Within r2SCAN meta-GGA, Nb2NiAl3 (P63/mmc) is found to have a NN Ni–Al separation of 2.45 angstrom and a smallest niobium–niobium separation d_min of 2.81 angstrom.
Within HSE06 hybrid DFT, Rb2CuF6 (I4/mmm) is found to have a computed E_gap of 2.03 eV.
Within r2SCAN meta-GGA, NaNpW2O8 (I-4, No. 82) is found to have a splitting between the top valence band and the next same-spin band of 0.00 eV.
TiPdAg (P4/nmm, No. 129) was studied in r2SCAN meta-GGA, where its L* equals 85, its a* value equals -6, its CIELAB b* equals 5 and its chroma in the CIE L*a*b* colour space equals 8.
Within r²SCAN+rVV10, LaPt4Bi12 (Im-3, No. 204) is found to have a density of states at the Fermi level with spin-orbit coupling of 0.54 per eV per atom.
NbCoRuIr (Pmmm, No. 47) was studied in r2SCAN meta-GGA, where its magnetization M equals 0.00 Bohr magnetons per atom.
Na2PrDyO4 (I-4m2, No. 119) was studied in r2SCAN meta-GGA (remark: 4f levels left out), where its convex hull distance ΔE_hull equals 12 meV/atom and its crystal density equals 5.84 g/cc.
Zr3IrAu2Al3 (P-62m) was studied in r2SCAN meta-GGA (remark: metallic, and in good metals electrons carry most of the heat), where its Pugh's ratio B/G equals 2.06, its longitudinal sound velocity equals 5.13 km/s, its shear-wave speed cs equals 2.79 km/s, its average speed of sound equals 3.11 km/s, its ΘD equals 352 K and its glass limit of κ_lat equals 0.86 W m⁻¹ K⁻¹.